Calculated properties

DFT-LDA gives B$_2$AsN (P$\bar{4}$m2) (+1% biaxial strain in the (001) plane) a lowest optical phonon at the zone centre (negative if imaginary) of 311.9 cm⁻¹.
Stillinger-Weber (force field) predicts that CdZn$_3$S$_3$Te (P3m1) has a lowest optical phonon at the zone centre (negative if imaginary) of 57.03 cm⁻¹.
r²SCAN predicts that rubidium scandium oxide (RbScO$_2$) (P6$_3$/mmc) has a lowest optical phonon at the zone centre (negative if imaginary) of 69.93 cm⁻¹, a mean electronic relative permittivity of 3.765, a long-wavelength refractive index (mean over directions) of 1.940 and a birefringence (extraordinary less ordinary index) of -0.120.
r²SCAN predicts that ThCr2Si2-type SrCo2Si2 (I4/mmm) (+1% biaxial strain in the (001) plane) has a lowest optical phonon at the zone centre (negative if imaginary) of 153.2 cm⁻¹.
GFN1-xTB (tight binding) gives Si3C (P-3m1) (+2% uniaxial strain along [11-20]) a lowest optical phonon at the zone centre (negative if imaginary) of 56.36 cm⁻¹.
r²SCAN gives lead magnesium tin telluride (Pb$_2$MgSnTe$_4$) (R$\bar{3}$m) a lowest optical phonon at the zone centre (negative if imaginary) of 35.72 cm⁻¹.
PET-OMat-S (machine-learned potential) predicts that the V-Al compound V$_4$Al$_3$ (I4/mmm) has a lowest optical phonon at the zone centre (negative if imaginary) of 132.7 cm⁻¹.
HSE predicts that CuAgZnGeS$_4$ (I$\bar{4}$) has a lowest optical phonon at the zone centre (negative if imaginary) of 61.36 cm⁻¹.